Crystal; Case; Method; Remark; Result
gas-phase protolysis Ru(acac)2(CO)2 + HI → Ru(acac)I(CO)2 + Hacac; Hacac: acetylacetone (enol), acac: acetylacetonate; transition-state theory with Eckart tunneling on PW6B95-D3(BJ)//ωB97X-D3(BJ) (ωB97X-V for some structures); the same calculation in ωB97M-V missed its lab check on rates; "log10(k∞/cm³ molecule⁻¹ s⁻¹) at 100 °C -20.7; log10(k∞/cm³ molecule⁻¹ s⁻¹) at 200 °C -19.2; log10(k∞/cm³ molecule⁻¹ s⁻¹) at 300 °C -18.2; log10(k∞/cm³ molecule⁻¹ s⁻¹) at 400 °C -17.4"
monoclinic ZrO₂; pair made of a Ge-for-Zr substitution and a Hf-for-Zr substitution, charge +1, spin 1/2, about C1 symmetry, nucleus: O with 1 Ge at 1.92 Å, 1 Hf at 2.26 Å and 2 Zr at 2.28 to 2.79 Å, 2.46 Å from the atom with the most spin; PBEsol on HSE06 geometries; -; "isotropic part of the ¹⁷O hyperfine tensor -11.6 MHz; anisotropic ¹⁷O hyperfine coupling constant b (A∥ = a + 2b) -19.8 MHz; electric quadrupole interaction constant eQV_zz/h of O-17 -4.06 MHz; net spin within the atom's Voronoi cell 0.128 electrons"
zircon-type HfSiO₄; Mn-for-Hf substitution, charge -2, spin 5/2, about D2d symmetry, nucleus: O with 1 Si at 1.60 Å, 1 Hf at 2.15 Å and 1 Mn at 2.17 Å, 2.17 Å from the atom with the most spin, mean of 4 alike; DFT-HSE06; -; "isotropic part of the ¹⁷O hyperfine tensor -8.44 MHz; anisotropic ¹⁷O hyperfine coupling constant b (A∥ = a + 2b) -1.11 MHz; electric quadrupole interaction constant eQV_zz/h of O-17 -2.71 MHz; asymmetry parameter of the electric-field-gradient (EFG) tensor 0.78; net spin within the atom's Voronoi cell 0.038 electrons; site-projected net spin of s character (PAW sphere) 0.004 electrons"
surface Rh(C₂H₄)₂ splitting into Rh(C₂H₄) and C₂H₄, all adsorbed, on Al/Rh-terminated RhAl(110) precovered with 4.0 Al(CH₃) per nm²; 1.01 nm² cell; r²SCAN+rVV10//rev-vdW-DF2; "the same calculation in rev-vdW-DF2 missed its lab check on clean surfaces' barriers; the layer rearranges into a lower form than its reference"; activation barrier for the back reaction starting from separately adsorbed products 2.05 eV
breaking of the Y-O bond in a cluster model of Y₂O₃, Y(OH)F(H₂O)-OY(OH)₂(H₂O), on reaction with HF₂⁻ in the aqueous phase; 3 further explicit waters, etchant at 1 mol/L, a path on which the metal first binds the new group; ωB97M-V/SMD//B3LYP-D4; "this method missed its lab check; includes the metal's uptake of water; the metal may hold too few waters; forms with a further bridge, which can be much lower, were left out"; free energy of the product complex with respect to the isolated reactants at 25 °C -119.3 kJ mol⁻¹
interstitial H in amorphous InGaZnO4 of low density (4.75 g/cm³); 168-atom sample no. 2; HSE06 (relaxed in HSE06) + transition-state theory with r²SCAN prefactors; "a learned potential made the glass; the activation energy is too high, to judge by measurements"; log10 of the frequency factor D0 for diffusion in cm²/s, charge +1, 100–400 °C -1.5
alpha-Al₂O₃; Pt interstitial, net spin 1 μB at charge -1 and 0 μB at charge -2, in a metastable form at charge -2; HISS; "one charge is never the lowest (negative U); such values missed their lab check"; "relaxation energy in charge state -1, from the equilibrium geometry of charge state -2 1.59 eV; mean number of phonons emitted (Huang–Rhys factor) on relaxing in charge state -1 from the charge -2 geometry 50; effective phonon energy at charge -1, -1/-2 configuration coordinate 26 meV; relaxation energy in charge state -2, from the equilibrium geometry of charge state -1 1.83 eV; mean number of phonons emitted (Huang–Rhys factor) on relaxing in charge state -2 from the charge -1 geometry 37; effective phonon energy at charge -2, -1/-2 configuration coordinate 44 meV"
aqueous cleavage of the Si-H bond of Si-H at a corner of a ten-atom cage cut from silicon and capped with H, as on a (111) face (a cluster model of silicon) by HF2⁻ with NH4⁺; 3 further explicit waters, etchant at 1 mol/L, its parts already together, direct path with no adduct; r²SCAN-D4/SMD//B3LYP-D4; "this method missed its lab check; the change with temperature is unreliable"; log10 of the Eyring rate constant per bond (s⁻¹) at 80 °C and 1 M preassociated etchant -4.5